Simulation summary

crystal, case, method, remark, E_el(reactant complex) − E_el(separated reactants) [kJ/mol], "relative electronic energy of the first intermediate (adduct, separated reactants = 0) [kJ/mol]", "E_el(INT2, adduct) − E_el(separated reactants) [kJ/mol]", E_elec of the Si–C cleavage/H-transfer transition state TS3 relative to the sum of the isolated reactant energies [kJ/mol], ΔE_elec of the product complex vs. separated reactants [kJ/mol]
Si–C bond cleavage by aqueous F⁻ in the low-k organosilicate cluster model SiF3-CH3, "6 further explicit waters, etchant at 1 mol/L, associative path", ωB97M-V/SMD//B3LYP-D4, this method missed its lab check, -22.8, -64.1, -53.7, 59.1, -157.1